DFT results

| Crystal | Space group | Case | Functional | Remark | Minimum Ni–S interatomic distance in charge state +3 [Å] | Minimum Ni–S interatomic distance in charge state +1 [Å] | Minimum Ni–S interatomic distance in charge state 0 [Å] | Minimum Ni–S interatomic distance in charge state -2 [Å] |
|---|---|---|---|---|---|---|---|---|
| stibnite Sb2S3 | Pnma | interstitial nickel (Ni_i) | r²SCAN+rVV10 | this charge state isn't settled | 2.29 | 2.22 | 2.20 | 2.24 |